First-principles data

RhSb on Si(111) / DFT (r2SCAN) / interface energy: -0.09 J/m²
CuGaSe2(101)/CuInSe2(101) junction / r²SCAN+rVV10 (remark: not checked against measurements) / valence offset (film less substrate): -0.04 eV / conduction offset (film less substrate): 0.52 eV
Mo0.75W0.25Te2 on MoSeTe / r²SCAN+rVV10 / binding energy: 17.17 meV/Å² / spacing: 3.915 Å / interface dipole: 0.037 eV
GaAs(110)/AlInP2(100) [zincblende (110)] junction, coincidence cell 3 / r²SCAN+rVV10 with dielectric-dependent hybrid r²SCAN band edges (remark: this method missed its lab check) / valence offset (film less substrate): 0.67 eV / conduction offset (film less substrate): -0.35 eV [experiment: the interface of GaAs with In0.5Al0.5P: valence band offset = 0.62 eV (GaAs's edge is the higher), conduction band offset = 0.31 eV (In0.5Al0.5P's edge is the higher)]
interface of ZnS1−xTex (x = 0.9375) with InP1−xSbx (x = 0.125) (substrate: CdS0.5625Se0.4375(110)) / HSE06 with spin–orbit coupling / hole barrier from the first layer into the second: 0.082 eV / calculated first layer's gap: 1.954 eV / calculated second layer's gap: 0.897 eV
crystalline NbW/a-Al2O3 interface, interfacial oxygen 7 nm⁻² / r²SCAN with HSE06 band edges (remark: a learned potential made the glass; doubtful) / hole barrier: 3.671 eV
KPrS2(10-14)/ScTaO4(110) junction / r²SCAN+rVV10 with HSE06 band edges (remark: 4f levels left out) / valence offset (film less substrate): 2.31 eV / conduction offset (film less substrate): -0.41 eV
Hf3AlN(010) on Li2Te(110) / r²SCAN+rVV10 (remark: this method failed a lab check: work of separation) / work of separation: 1.62 J/m²